Calculated properties

Within r²SCAN on r²SCAN+rVV10 geometries, a-Ta$_{2}$O$_{5}$ with OH coverage of 4.7 nm⁻² (remark: one small patch, and a learned potential made the glass; the surface is metastable, as it has a lower form) is found to have an ε$_{∞}$,zz at the centre of a thin slab (z along the slab normal) of 4.7.
amorphous In-Ga-Zn oxide (In:Ga:Zn = 2:3:1) was studied in DD-PBE0 (remark: a learned potential made the glass), where its ion-clamped dielectric constant equals 3.55.
Within r²SCAN on r²SCAN+rVV10 geometries, the pristine am-Al$_{2}$O$_{3}$ surface (remark: one small patch, and a learned potential made the glass) is found to have an ε$_{∞}$,zz at the centre of a thin slab (z along the slab normal) of 2.8.
hydroxylated monoclinic HfO2(001), with 7.6 bridging OH per nm² was studied in r²SCAN on r²SCAN+rVV10 geometries, where its ε$_{∞}$,zz at the centre of a thin slab (z along the slab normal) equals 4.3.
α-cristobalite SiO2(101) with 4.9 Si-H per nm² was studied in r²SCAN on r²SCAN+rVV10 geometries, where its ε$_{∞}$,zz at the centre of a thin slab (z along the slab normal) equals 2.2.
amorphous gallium zinc oxide with Ga:Zn = 2:1 was studied in r²SCAN (remark: a learned potential made the glass), where its ion-clamped dielectric constant equals 3.55 and its density equals 5.08 g/cm³.
amorphous AlSnZnO with metal composition Al:Sn:Zn = 1:2:4 in atomic ratio was studied in DD-PBE0 (remark: a learned potential made the glass; not checked against measurements), where its ion-clamped dielectric constant equals 3.48.
Within r²SCAN on r²SCAN+rVV10 geometries, clean InP(110) is found to have an ε$_{∞}$,zz at the centre of a thin slab (z along the slab normal) of 10.1.
surface-fluorinated bixbyite In$_{2}$O$_{3}$(111) (3.4 F_br/nm²) was studied in r²SCAN on r²SCAN+rVV10 geometries, where its ε$_{∞}$,zz at the centre of a thin slab (z along the slab normal) equals 4.4.
amorphous In-Al-Zn oxide (In:Al:Zn = 1:1:1) was studied in DD-PBE0 (remark: a learned potential made the glass; not checked against measurements), where its ion-clamped dielectric constant equals 3.29.
amorphous gallium zinc oxide with Ga:Zn = 1:2 was studied in r²SCAN (remark: a learned potential made the glass), where its ion-clamped dielectric constant equals 3.76 and its density equals 5.14 g/cm³.
amorphous indium tin oxide with In:Sn = 9:1 was studied in DD-PBE0 (remark: a learned potential made the glass; not checked against measurements), where its ion-clamped dielectric constant equals 4.14.
the unfunctionalized (10$\bar{1}$0) face of ZnO in the wurtzite structure was studied in r²SCAN on r²SCAN+rVV10 geometries, where its ε$_{∞}$,zz at the centre of a thin slab (z along the slab normal) equals 4.7.
Within r²SCAN, amorphous InGaZnO with metal composition In:Ga:Zn = 2:1:3 in atomic ratio (remark: a learned potential made the glass) is found to have an ion-clamped dielectric constant of 4.30 and a density of 6.06 g/cm³.
Within r²SCAN, amorphous InGaZnO with metal composition In:Ga:Zn = 4:1:1 in atomic ratio (remark: a learned potential made the glass) is found to have an ion-clamped dielectric constant of 4.29 and a density of 6.37 g/cm³.
amorphous tin zinc oxide with Sn:Zn = 2:1 was studied in DD-PBE0 (remark: a learned potential made the glass; not checked against measurements), where its ion-clamped dielectric constant equals 3.83.